DFT results

Task: estimate the DFT (r2SCAN) result for AlB3Sb2As2 in No. 35 (remark: doubtful: it includes the strain energy of another functional's geometry).
Answer: AlB3Sb4–AlB3As4 mixing energy (P-43m endmembers as reference) 53.98 meV atom⁻¹